DFT results

crystal & system & method & shortest O-H···N hydrogen bond length, from surface H to acceptor N [Å] \\
\hline
HNMe2 adsorbed on GaN(10-10), with one OH on each top Ga and one H on each top N & intact molecule, surface coverage 1.01 nm^-2 & r2SCAN+rVV10 & 1.71 \\